Calculations on BaSrCa2S8 (space group P2) with MACE-MPA-0 (machine-learned potential) yield a S-wave velocity of the polycrystalline material of 2.058 km s⁻¹ and a ΘD (elastic) of 232.8 K.

With PBE0+SOC, we obtain for LuSc3S4F4 (space group No. 107) a S-wave velocity of the polycrystalline material of 3.389 km s⁻¹ and a ΘD (elastic) of 466.2 K.

With HSE, we obtain for Sc4Ti2MgZnN2 (space group I4/mmm) a S-wave velocity of the polycrystalline material of 4.888 km s⁻¹ and a ΘD (elastic) of 633.4 K.

With r²SCAN, we obtain for Mn2CoPt9 (space group No. 164) (remark: not the ground state) a S-wave velocity of the polycrystalline material of 2.196 km s⁻¹ and a ΘD (elastic) of 298.7 K.